crystal, symmetry, case, functional, remark, result
substitutional As on the Ni site 4.4 Å below the Ni-terminated δ-Ni2Si(100) surface, -, axes chosen so that b < a < c, RPBE on rescaled rev-vdW-DF2 geometries, the same calculation in rev-vdW-DF2 missed its lab check on pure metals; the clean slab may be magnetic, "substitution energy of As for Ni (As referenced to gas-phase AsH3 minus 3/2 H2, Ni to ferromagnetic bulk Ni) 2.29 eV"
Rh, Fm-3m, interstitial B at the intrinsic stacking fault on (111), PBEsol on r2SCAN geometries, not checked against measurements, "ΔE_seg, most favourable site in the fault, negative values favouring segregation 0.255 eV; E_seg at the most stable site near the fault, negative for binding 0.019 eV"
amorphous Si3N4 with 4.3 NH2 and 4.3 NH per nm², -, "tricarbonyl(trimethylenemethane)ruthenium adsorbed on a full inhibitor layer of CF3COOH (bound by CF3COOH + NH2* → C2O2F3* + NH3; 3.4 per nm²), 1.16 nm² cell", transition-state theory on optB88-vdW//r2SCAN+rVV10, not checked against measurements; one patch of a glass that a learned potential made; the slab has a lower form; with estimated vibrations, Arrhenius activation energy for molecular desorption (250 °C) 0.63 eV; log10(k_des/s⁻¹) for molecular desorption at 150 °C 10.1; log10(k_des/s⁻¹) for molecular desorption at 250 °C 11.5; log10(k_des/s⁻¹) for molecular desorption at 350 °C 12.5
amorphous In-Ga-Zn oxide (In:Ga:Zn = 3:2:1), -, "In atom (bonded to 5 O; to 4 O without the defect; 3.53 Å from the defect) at interstitial H (charge -1; as H on metal; nearest metals Ga at 1.6 Å, In at 2.5 Å, In at 2.7 Å, Ga at 3.2 Å and Ga at 3.3 Å)", r2SCAN meta-GGA, "such values missed their lab check, which had only other elements; a learned potential made the glass; usually not the lowest form at this charge; includes a lasting rearrangement of the glass", indium-115 quadrupolar coupling C_Q 414 MHz; EFG tensor asymmetry 0.85
cassiterite (stannic oxide), -, "Li interstitial migration, path: the lowest for long-range travel along one line, charge +1", r2SCAN meta-GGA, not checked against measurements, "diffusion barrier at -1.5% volume change under isotropic (hydrostatic) strain 0.114 eV; diffusion barrier at +1.5% volume change under isotropic (hydrostatic) strain 0.138 eV; migration energy at -2% biaxial strain in the (001) plane 0.129 eV; migration energy at +2% biaxial strain in the (001) plane 0.118 eV; migration energy at -1% strain under uniaxial stress along [100], most favorable orientation 0.108 eV; migration energy at +1% strain under uniaxial stress along [100], most favorable orientation 0.107 eV"
aqueous half-reaction [SnF2(OH)2(H2O)2] + 2 H⁺ + 2 e⁻ ⇌ [SnF2(H2O)] + 3 H2O, -, -, LC-ωPBE-D3(BJ)/SMD//B3LYP-D4 with no outer waters, the same calculation in ωB97M-V/SMD missed its lab check; the method's mean absolute error on like measurements is 0.44 V, standard potential E° vs. SHE 0.32 V
zinc-blende ZnTe, -, Al(i), r2SCAN+rVV10, the guest may have taken a host atom's site; this charge state isn't settled, "shortest Al–Te bond length, q = +2 2.65 Å"
the intermediate in the aqueous cleavage of the Si-Si bond of SiH2(OH)-SiH2CH3 (a cluster model of carbon-doped silicon) by HF, -, "3 further explicit waters, etchant at 1 mol/L, associative path; at this point: adduct", B3LYP-D4/C-PCM, -, length of the Si–Si bond to the leaving group 2.360 Å; length of the new Si-F bond 1.899 Å; entering group–reaction centre–leaving group bond angle 85 deg
gas-phase dissociative electron attachment e⁻ + SnEt4 → SnEt3⁻ + C2H5, -, -, ωB97M-V//ωB97X-D3(BJ), not checked against measurements, thermochemical threshold Eth(0 K) 1.15 eV
amorphous TiO2 with 4.1 OH per nm², -, "reaction O-H* + Hf(NMe2)4 → O-Hf(NMe2)3* + HNMe2 (Hf(NMe2)4 = tetrakis(dimethylamido)hafnium) at a full inhibitor layer of bis(dimethylamino)dimethylsilane (bound by SiMe2(NMe2)2 + H* → SiC4H12N* + C2H7N; 2.0 per nm²), less one molecule per cell,, 1.46 nm² cell, gas at 10 Pa", transition-state theory on r2SCAN+rVV10, not checked against measurements; an unconfirmed saddle; one patch of a glass that a learned potential made; with estimated vibrations, "lg(r_net / s⁻¹) per site, competing pathways excluded, T = 150 °C 2.4; lg(r_net / s⁻¹) per site, competing pathways excluded, T = 250 °C 3.8; lg(r_net / s⁻¹) per site, competing pathways excluded, T = 350 °C 2.7"
alpha-quartz silicon dioxide, -, "Ag(Si), charge -2, spin 1/2, about C2 symmetry, nucleus: O with 2 Si at 1.59 to 1.64 Å, 4.67 Å from the atom with the most spin, mean of 2 alike", r2SCAN on HSE06 geometries, -, CQ(¹⁷O) -5.02 MHz; net unpaired spin inside the atomic Voronoi polyhedron 0.004 electrons
hydroxyl-covered monoclinic HfO2(-111) with OH densities of 2.3 nm⁻² (terminal) and 2.3 nm⁻² (bridging), -, "C atom (in C5H13O2Si; bonded to 3 H and O; one of 2 alike) of the adsorbed product of the step O-H* + Si(nPr)(OMe)3 → O-Si(nPr)(OMe)2* + MeOH, at a coverage of 0.76/nm²", PBEsol ΔSCF on r2SCAN+rVV10 geometries, not checked against measurements; the product may have lower forms, core-level C 1s binding-energy shift (relative to C bonded to 3 H and O in gaseous Si(nPr)(OMe)3) -1.04 eV
gas-phase dissociation Ta(OEt) → Ta + OEt, -, -, ωB97M-V//ωB97X-D3(BJ), "not checked against measurements; includes a large, rough spin-orbit shift; an atom's spin-orbit lowering may be too small; a structure keeps a stray imaginary mode", energy required to break the bond at T = 0 K 4.21 eV
"aqueous conversion of [TiF3(OH)2]⁻ (trigonal bipyramidal, singlet) to [TiOF3(H2O)]⁻ (square pyramidal, singlet)", -, equation balanced using liquid H2O, ωB97M-V/SMD//B3LYP-D4 with no outer waters, not checked against measurements, ΔG⦵ at 25 °C 1.1 kJ/mol
low-density amorphous structure of InGaZnO4 at 5.24 grams per cubic centimetre, -, "In atom (with a share of the trapped electrons; neighbours O at 2.15, 2.18, 2.31 and 2.35 Å; nearest metal Zn at 2.64 Å; 2.8 Å from the defect) at interstitial H (charge -1; as a hydroxyl; nearest metals Ga at 2.5 Å, In at 2.8 Å, Zn at 3.1 Å, Ga at 3.2 Å and Zn at 5.4 Å)", LAK on r2SCAN geometries, "such values missed their lab check, which had only other elements; a learned potential made the glass; it may ionize in a larger cell; metals trap two of the electrons, and in HSE06 such forms are almost never as stable as charge +1; includes a lasting rearrangement of the glass", indium-115 quadrupolar coupling C_Q 281 MHz; EFG tensor asymmetry 0.79
gas-phase dissociation WMe6 → WMe5 + CH3, -, -, ωB97M-V//ωB97X-D3(BJ), not checked against measurements, energy required to break the bond at T = 0 K 1.51 eV